DFT results

N$_4$Sr$_4$Zr in P$\bar{1}$ | r²SCAN+rVV10 | formation energy -1.18 eV per atom
potassium zirconate in Pnma | DD-RSH-CAM with spin-orbit coupling | calculated band gap 7.28 eV
(100) In$_6$Ir$_4$La surface in I$\bar{4}$2m | r²SCAN | surface energy 1.23 J/m²
AgLa$_3$S$_7$Sn in P6$_3$ | r²SCAN+rVV10 | calculated band gap 2.38 eV